At the HSE06 level, brownmillerite Sr₂Fe₂O₅ (Pbcm, no. 57) (uniaxial strain ∥ [010]: +0.8%) shows a net spin moment of 1.11 μ_B/atom.

According to rSCAN, Fe₄RhGa₅ (P4/mmm, no. 123) has a net spin moment of 0.76 μ_B/atom.

According to rMS-RPBEl, Cr2CdC (R3m) has a net spin moment of 0.61 μ_B/atom.

According to SOGGA, TiV₂CrN₄ (P2/m, no. 10) has a net spin moment of 0.29 μ_B/atom.

According to PBEsol+SOC, FePt3Cd2 (P4/mmm) has a net spin moment of 0.59 μ_B/atom.

According to PBEsol, Sc₃Zr₃MnSb₂ (P6̄2m, no. 189) (P = 2 GPa) has a net spin moment of 0.05 μ_B/atom.

According to MVS, Co₂AuSn (P4/mmm, no. 123) has a net spin moment of 0.63 μ_B/atom.

According to r2SCAN0, La₂FeAlO₆ (C2/m, no. 12) (+3% isotropic strain within the (001) plane) has a net spin moment of 0.50 μ_B/atom.